Q: What does DD-r²SCAN give for a zirconium dopant on a gallium site (Zr(Ga)) in zinc-blende GaP (net spin 1 μB at charge 0 and 2 μB at charge -1) (remark: such barriers missed their lab check, and real ones can be far lower)?
A: The classical barrier to electron trapping by the defect in charge state 0, from configuration-coordinate curves is 0.37 eV and the Marcus electron-capture barrier, q = 0 is 0.36 eV.

Q: What does HSE06 hybrid DFT give for a fluorine interstitial defect adjacent to a calcium dopant on a hafnium site (F(i)–Ca(Hf)) in monoclinic HfO2 (P21/c, monoclinic) (net spin 0 μB at charge -1 and 1 μB at charge -2) (remark: the same atoms are lower as another defect; a lower electronic state was found; it has rearranged away from the named sites; one charge is never the lowest (negative U); the host also self-traps holes; such barriers missed their lab check, and real ones can be far lower)?
A: The classical hole capture barrier at charge -2 from the configuration coordinate diagram is 0.00 eV.

Q: What does DD-r²SCAN give for a carbon dopant on an oxygen site (C(O)) in ordered Hf0.5Zr0.5O2 (Pc, monoclinic) (on the O site with 2 Hf + 2 Zr neighbours at a mean 2.19 Å, net spin 1 μB at charge -1 and 0 μB at charge -2) (remark: one charge is never the lowest (negative U); the host also self-traps holes; from an extrapolated curve; such barriers missed their lab check, and real ones can be far lower)?
A: The classical hole capture barrier at charge -2 from the configuration coordinate diagram is 1.45 eV.

Task: estimate the HISS result for a sodium dopant on a gallium site (Na(Ga)) in zinc-blende GaAs (F-43m, cubic) (net spin 1 μB at charge -1 and 0 μB at charge -2) (remark: from an extrapolated curve; such barriers missed their lab check, and real ones can be far lower).
Answer: classical hole capture barrier at charge -2 from the configuration coordinate diagram 0.14 eV and ΔEb for h⁺ capture (Marcus), initial charge state -2 0.10 eV

Q: What does r2SCAN meta-GGA give for Zr on Ga's site next to a vacancy of Ga in beta-Ga2O3 (C2/m) (on the Ga site with 4 O neighbours at a mean 1.84 Å and the Ga site with 4 O neighbours at a mean 1.84 Å, net spin 1 μB at charge -1 and 0 μB at charge -2, in a metastable form at charge -1) (remark: it has rearranged away from the named sites; one charge is never the lowest (negative U); the host also self-traps holes; from an extrapolated curve; such barriers missed their lab check, and real ones can be far lower)?
A: The classical hole capture barrier at charge -2 from the configuration coordinate diagram is 0.01 eV and the ΔEb for h⁺ capture (Marcus), initial charge state -2 is 0.01 eV.

Task: estimate the HISS result for a zinc dopant on a hafnium site (Zn(Hf)) in hafnon (HfSiO4) (net spin 1 μB at charge -1 and 0 μB at charge -2) (remark: one charge is never the lowest (negative U); the carrier changes its orbital on the way; from an extrapolated curve; such barriers missed their lab check, and real ones can be far lower).
Answer: classical hole capture barrier at charge -2 from the configuration coordinate diagram 0.02 eV

Q: What does r2SCAN meta-GGA give for an arsenic dopant on an oxygen site (As(O)) in monoclinic ZrO2 (on the O site with 3 Zr neighbours at a mean 2.09 Å, net spin 1 μB at charge +2 and 0 μB at charge +1) (remark: it has rearranged away from the named sites; one charge is never the lowest (negative U); such barriers missed their lab check, and real ones can be far lower)?
A: The classical barrier to electron trapping by the defect in charge state +2, from configuration-coordinate curves is 0.93 eV and the Marcus electron-capture barrier, q = +2 is 0.40 eV.

Task: estimate the HSE06 hybrid DFT result for a fluorine dopant on an oxygen site (F(O)) in alpha-quartz GeO2 (P3121, trigonal) (net spin 1 μB at charge 0 and 0 μB at charge -1, in a metastable form at charge 0) (remark: one charge is never the lowest (negative U); it has rearranged away from the named sites; the carrier moves to other atoms on the way, and a lower barrier may exist; one vibration describes it poorly; such barriers missed their lab check, and real ones can be far lower).
Answer: classical hole capture barrier at charge -1 from the configuration coordinate diagram 0.89 eV and ΔEb for h⁺ capture (Marcus), initial charge state -1 0.26 eV

Task: estimate the HSE06 hybrid DFT result for Ca on Ga's site next to Mn on Ga's site in wurtzite GaN (P63mc) (net spin 2 μB at charge +1 and 3 μB at charge 0) (remark: from an extrapolated curve; such barriers missed their lab check, and real ones can be far lower).
Answer: classical barrier to electron trapping by the defect in charge state +1, from configuration-coordinate curves 0.85 eV

Q: What does r2SCAN meta-GGA give for a zinc antisite on the gallium site adjacent to a nitrogen dopant on an oxygen site (Zn(Ga)–N(O)) in InGaZnO4 (P2/m, monoclinic) (with its cations ordered, on the O site with 2 Ga + 2 Zn neighbours at a mean 1.99 Å, net spin 2 μB at charge +2 and 1 μB at charge +1, in a metastable form at charge +2) (remark: one charge is never the lowest (negative U); from an extrapolated curve; such barriers missed their lab check, and real ones can be far lower)?
A: The classical barrier to electron trapping by the defect in charge state +2, from configuration-coordinate curves is 0.03 eV, the Marcus electron-capture barrier, q = +2 is 0.08 eV and the ΔEb for h⁺ capture (Marcus), initial charge state +1 is 0.16 eV.

Q: What does HSE06 hybrid DFT give for an aluminum monovacancy adjacent to a scandium dopant on an aluminum site (V(Al)–Sc(Al)) in wurtzite AlN (net spin 1 μB at charge -2 and 0 μB at charge -3, in a metastable form at charge -2) (remark: the carrier changes its orbital on the way; such barriers missed their lab check, and real ones can be far lower)?
A: The classical barrier to electron trapping by the defect in charge state -2, from configuration-coordinate curves is 1.25 eV, the Marcus electron-capture barrier, q = -2 is 1.38 eV and the ΔEb for h⁺ capture (Marcus), initial charge state -3 is 1.25 eV.

Q: What does HISS give for P on C's site next to interstitial H in 4H-SiC (P63mc) (on the quasi-cubic site of C, net spin 0 μB at charge +2 and 1 μB at charge +1, in a metastable form at charge +1) (remark: one charge is never the lowest (negative U); it has rearranged away from the named sites; the pair isn't bound at some charges; from an extrapolated curve; such barriers missed their lab check, and real ones can be far lower)?
A: The classical barrier to electron trapping by the defect in charge state +2, from configuration-coordinate curves is 0.01 eV and the Marcus electron-capture barrier, q = +2 is 0.00 eV.